DFT results

[HISS] amorphous In-Ga-O (In:Ga = 1:2) containing one interstitial O2 molecule (remark: a learned potential made the glass; not checked against measurements, and a related check on crystals missed): standard deviation over sites beside voids of the effective correlation energy U = 0.44 eV
[HSE06] an interstitial O2 molecule in amorphous In-Ga-Zn oxide (In:Ga:Zn = 10:1:1) (remark: a learned potential made the glass; not checked against measurements, and a related check on crystals missed): standard deviation over sites beside voids of the effective correlation energy U = 0.42 eV
[r²SCAN] an interstitial O2 molecule in amorphous In-Ga-Zn oxide (In:Ga:Zn = 3:1:2) (remark: a learned potential made the glass; not checked against measurements, and a related check on crystals missed): standard deviation over sites beside voids of the effective correlation energy U = 0.46 eV
[HISS] amorphous In-Ga-O (In:Ga = 1:1) containing one interstitial O2 molecule (remark: a learned potential made the glass; not checked against measurements, and a related check on crystals missed): standard deviation over sites beside voids of the effective correlation energy U = 0.58 eV